Simulation summary

With r²SCAN+rVV10, we obtain for the α-W (111)/orthorhombic Sn2S3 (001) interface a shortest nearest-neighbor distance across the interface of 2.23 angstrom and an interface dipole Δ of -0.84 eV.

Calculations on a V2C contact to Ge (111) with r²SCAN with HSE06 band edges (remark: this method failed its lab check) yield an electron barrier height of 0.55 eV and a hole barrier height of 0.11 eV.

With r²SCAN+rVV10, we obtain for F-43m CuCl(110) on P-4m2 Ga2AsP(100) [zincblende (110)], fit 3 (remark: this method missed its lab check) a valence band lineup (CuCl measured from Ga2AsP) of 0.66 eV and a conduction band lineup (CuCl measured from Ga2AsP) of 0.16 eV.

With HSE06 hybrid DFT, we obtain for NiGe(010)/Ge(001) interface with In substituted for Ge (at a coverage of 1.55 × 10¹⁴ atoms cm⁻²) (remark: an idealized interface; the same calculation in r2SCAN failed its lab check) an electron barrier height of 0.69 eV and a Schottky barrier height to p-type material, φBp of 0.06 eV.

With r²SCAN+rVV10 with HSE06 band edges, we obtain for R-3m YOF(0001) on P42/mnm MnF2(100) a valence band lineup (YOF measured from MnF2) of -1.02 eV and a conduction band lineup (YOF measured from MnF2) of 0.82 eV.

Calculations on the interface between Ni (111) and zinc blende-type SiC (110) with r²SCAN+rVV10 yield an interfacial distance of 1.76 angstrom.

Calculations on a NiGe contact to O-terminated diamond (110) with r2SCAN meta-GGA yield an energy per unit interface area of 0.30 J m-2.

With r²SCAN with HSE06 band edges, we obtain for a PtSn4 contact to 4H-SiC (000-1) (remark: this method failed its lab check) an electron barrier height of 2.31 eV and a hole barrier height of 0.82 eV.

Calculations on the interface between In (101) and CaWO4 (112) with r²SCAN+rVV10 (remark: this method failed a lab check: a work of adhesion's change between two substrates) yield a work of separation W_sep of 0.39 J m-2, a work of adhesion (limited to the metal's work of cohesion) of 0.39 J m-2 and a wetting angle of 104 degrees.

With r²SCAN+rVV10, we obtain for the CsCl-type YbPd (111)/trigonal Ge2Sb2Te5 (0001) interface a shortest nearest-neighbor distance across the interface of 2.64 angstrom and an interface dipole Δ of -1.75 eV.

Calculations on Sb3Zr on amorphous HfO2 with r²SCAN with HSE06 band edges (remark: a learned potential made the glass; doubtful) yield a hole barrier height of 3.589 eV.

Calculations on CuPd(110) on Li2O(111) (antifluorite structure) with r²SCAN+rVV10 with HSE06 band edges yield an electron barrier height of 4.74 eV.

With r²SCAN+rVV10 with HSE06 band edges, we obtain for F-43m TaRuSb(110) on I-42d ZnSnSb2(110) a valence band lineup (TaRuSb measured from ZnSnSb2) of -0.24 eV and a conduction band lineup (TaRuSb measured from ZnSnSb2) of 0.65 eV.

Calculations on amorphous Hf0.5Ti0.5O1.45N0.36 on Si with dielectric-dependent PBE0 (remark: a learned potential made the glass; this method failed its lab check) yield a calculated insulator bandgap Eg of 4.005 eV.

With r²SCAN+rVV10, we obtain for the WC-type MoP (10-11)/tetragonal MgSiAs2 (001) interface a shortest nearest-neighbor distance across the interface of 2.44 angstrom and an interface dipole Δ of -0.89 eV.

With r2SCAN meta-GGA, we obtain for a WB contact to Si (110) an energy per unit interface area of 1.51 J m-2.

Calculations on largely disordered BePt on amorphous ZrO2 with 2 O/nm² between them with r2SCAN meta-GGA (remark: a learned potential made the glass; this method failed its lab check) yield an effective work function of 4.496 eV.

With r2SCAN meta-GGA, we obtain for a crystalline Nb3ScN4 gate on a-HfSiO4, with 2 interfacial O atoms per nm² (remark: a learned potential made the glass) an electrode work function (WF) after interface cleavage of 4.610 eV and a work of separation W_sep without relaxation of 2.423 J m-2.

With r²SCAN+rVV10, we obtain for I41/amd In2S3(001) on Pnma SrH2(100) a work of separation W_sep of 1.08 J m-2, a shortest nearest-neighbor distance across the interface of 1.89 angstrom and an interface dipole Δ of 0.79 eV.

With a dielectric-dependent hybrid + SOC, we obtain for β-Al0.25In0.25Ga1.5O3/β-Al1.5In0.25Ga0.25O3 on β-Ga2O3(001) (remark: this method failed a lab check: barrier for holes) a valence band lineup (β-Al0.25In0.25Ga1.5O3 measured from β-Al1.5In0.25Ga0.25O3) of 0.314 eV.

With r²SCAN+rVV10, we obtain for the WC-type MoP (0001)/rhombohedral RbSmO2 (0001) interface (remark: this method failed a lab check: work of separation) a work of separation W_sep of 0.67 J m-2.

Calculations on the interface between Tl (0001) and MgF2 (101) with r²SCAN+rVV10 (remark: this method failed a lab check: a work of adhesion's change between two substrates) yield a work of separation W_sep of 0.31 J m-2, a work of adhesion (limited to the metal's work of cohesion) of 0.31 J m-2 and a wetting angle of 110 degrees.

With r²SCAN+rVV10, we obtain for C2/c Ta6S(10-1) on I-42m Zr3GeO8(001) a shortest nearest-neighbor distance across the interface of 1.99 angstrom and an interface dipole Δ of -0.21 eV.

With r²SCAN+rVV10 with HSE06 band edges, we obtain for the interface between Sn (100) and Sr-terminated SrHfO3 (101) an electron barrier height of 2.39 eV.